DFT results

Q: What does MS-PBEl give for orthorhombic HfAu5(010) [Cmmm, #65] (18.1 Å thick)?
A: The work function φ is 4.89 eV.

Task: estimate the DFT (PBEsol) result for the (010) surface of La2Ni2Ga [C2/c] (5.5 Å film).
Answer: work function φ 2.71 eV

Task: estimate the SCAN+rVV10 result for the (110) surface of TaMo3 [Fm-3m] (13.4 Å film).
Answer: work function φ 4.62 eV

Q: What does mBEEF give for monoclinic Ti2Mo3Si4(100) [P21/c, #14] (12.3 Å thick)?
A: The work function φ is 4.82 eV.

Q: What does GAM give for orthorhombic ZrPd2Si2(010) [Cmc21, #36] (5.6 Å thick)?
A: The work function φ is 4.04 eV.

Task: estimate the r2SCAN+SOC result for monoclinic Ga8Al3(100) [C2/m, #12] (8.5 Å thick) (remark: doubtful: the cells may differ in a second way, such as a distortion that only some of them made, so their differences needn't come from the stated change).
Answer: work function φ 4.42 eV

Task: estimate the DFT (r2SCAN) result for hexagonal Ta2IrAl3(10-10) [P63/mmc, #194] (8.9 Å thick).
Answer: work function φ 4.02 eV

Q: What does DFT (PBEsol) give for tetragonal La2InGa(110) [P4/mmm, #123] (8.0 Å thick)?
A: The work function φ is 3.40 eV.

Task: estimate the DFT (r2SCAN) result for the (010) surface of La2YRhPd2Sn3 [Amm2] (6.5 Å film).
Answer: work function φ 2.60 eV

Q: What does hybrid DFT (HSE06) give for the (10-10) surface of Mg2Ga [P-62m] (6.7 Å film)?
A: The work function φ is 3.96 eV.

Task: estimate the optB88-vdW result for the (11-20) surface of CoPtNiSi3 [R3m] (5.6 Å film) (remark: doubtful: the cells may differ in a second way, such as a distortion that only some of them made, so their differences needn't come from the stated change).
Answer: work function φ 4.94 eV

Q: What does HISS give for the (100) surface of RuNi4Al5 [C2/m] (11.8 Å film)?
A: The work function φ is 4.20 eV.

Task: estimate the DFT (PBEsol) result for the (010) surface of SnSeTe [Pnma] (4.0 Å film).
Answer: work function φ 5.21 eV

Task: estimate the DFT (r2SCAN) result for the (010) surface of VIr5 [Cmmm] (11.4 Å film).
Answer: work function φ 5.07 eV

Q: What does DFT (r2SCAN) give for tetragonal Sc4Zn(101) [I4/mmm, #139] (12.7 Å thick)?
A: The work function φ is 3.11 eV.

Task: estimate the r2SCAN+D3(BJ)-ATM result for orthorhombic Ti2C(100) [Pnma, #62] (14.9 Å thick).
Answer: work function φ 2.58 eV

Q: What does DFT (PBEsol) give for trigonal EuAl2Ge2(11-20) [P-3m1, #164] (6.3 Å thick)?
A: The work function φ is 3.92 eV.

Q: What does DFT (r2SCAN) give for As on the Se site (next to 1 Mn and 2 Pt) in a sheet of MnPt2Se6 (site fraction 1/18)?
A: The work function φ is 5.53 eV.

Q: What does r2SCAN+D3(BJ)-ATM give for tetragonal Hf3Pd5(110) [P4/mmm, #123] (12.0 Å thick)?
A: The work function φ is 4.17 eV.

Q: What does r2SCAN+D3(BJ) give for tetragonal CaRhSiN(100) [P4/nmm, #129] (7.7 Å thick)?
A: The work function φ is 3.59 eV.

Q: What does DFT-LDA give for an isolated sheet of trigonal Li2RuBr6 [P-31m, #162] (2 layers thick)?
A: The work function φ is 6.52 eV.

Q: What does DFT (PBEsol) give for the (10-11) surface of V6Fe7 [R-3m] (3.9 Å film) (remark: doubtful)?
A: The work function φ is 4.27 eV.

Q: What does DFT (PBEsol) give for hexagonal Sc3AgAl3Ge2(10-10) [P-62m, #189] (17.5 Å thick)?
A: The work function φ is 3.34 eV.

Q: What does DFT (r2SCAN) give for a (110) film of NbRh2Al3 (about 8 Å thick (on the ordered crystal's own axes), with Cu for the outermost Al)?
A: The work function φ is 4.52 eV.